At the PBEsol level, a neutral O vacancy defect (v_O) (next to 4 Zn) in Zn2MgO3 (space group I-4m2) (30-atom simulation cell, -2.4% equibiaxial strain parallel to (001)) shows an average displacement of first-nearest-neighbor atoms away from the defect site of -0.230 Å and a largest atomic shift in the host crystal of 0.231 Å.
According to PBEsol, a neutral Cd vacancy defect (v_Cd) in Zn2CdS3 (space group P3m1) (24 atoms per supercell) (remark: doubtful: the moment doesn't fit the electron count, so bands are partly filled on this k-mesh) has a theoretical maximum gap around the Fermi energy of 1.527 eV and a theoretical energy gap between occupied and unoccupied states of 0.000 eV.
According to PET-MAD-S 1.6 (machine-learned potential), PbCaF4(010) (space group P2_1/m) (film 3.8 angstroms in thickness) has a surface energy of 0.34 J/m2.
At the r2SCAN level, MoSiC2(11-20) (space group P6_3mc) (film 7.8 angstroms in thickness) shows an electron work function of 4.59 eV.
According to PBEsol+D3(BJ), an atomically thin sheet of BiSbSeTe2 (space group R3m) (2L) has a hole effective mass (harmonic mean over directions) of 0.257 mₑ.
According to SevenNet-0 (machine-learned potential), Th8Cd3Cu (space group P422) has a transverse sound velocity vt of the polycrystalline aggregate of 1.042 km s⁻¹ and an elastic Debye temperature θD of 114.5 K.
At the r2SCAN level, AlCo2Ta(110) (space group P4/mmm) (film 9.8 angstroms in thickness) shows a density of electronic states g(E) within roughly 0.2 eV on either side of the Fermi level of 0.866 states/eV per atom.
According to PBE+D3(BJ), N incorporated on the O sublattice (N_O) in orthorhombic HgO (substitution level 1/16) has a substitution energy E_sub of 3.47 eV.